First-principles data

Within revPBE, hexagonal La₂BiFeO₆ (lanthanum bismuth iron oxide) in P-6m2 (remark: doubtful: it includes the strain energy of another functional's geometry) is found to have a formation energy of -2.18 eV per atom.